## chlorinated monoclinic-phase HfO2(-111), 2.3 nm⁻² terminal Cl plus 6.9 nm⁻² bridging Cl, recoil ejection of HfCl from the surface, outward normal recoil of the whole HfCl group, 5 Hf-O and 1 Hf-Cl bonds to the surface, Hf 2.30 Å below the highest atom, 1.31 nm² cell at 0 K
DFT (r2SCAN) results
remark: not checked against measurements
unrelaxed removal energy of neutral HfCl (all atoms fixed): 19.43 eV